Simulation summary

Q: What does r2SCAN meta-GGA give for platinum dialuminide (Fm$\bar{3}$m, no. 225) (fluorite phase, relaxed tensile test along [111], constant confining pressure of 8 GPa, σ and ε referenced to the hydrostatically compressed crystal) (remark: past the first instability in r2SCAN)?
A: The stiffness of the softest long-wavelength acoustic wave (at 10% tensile strain) is -2.2 GPa, the stiffness of the softest long-wavelength acoustic wave (at 12.5% tensile strain) is -4.8 GPa, the stiffness of the softest long-wavelength acoustic wave (at 18.8% tensile strain) is -3.4 GPa and the stiffness of the softest long-wavelength acoustic wave (at 30% tensile strain) is -20.1 GPa.